## Nb3 S6 Sb1 (P6<sub>3</sub>/mcm), element: Sb
PET-MAD, harmonic, on a structure that the potential relaxed and DFT didn't results
root-mean-square displacement of Sb along one axis at 298 K by a learned potential: 0.093 Å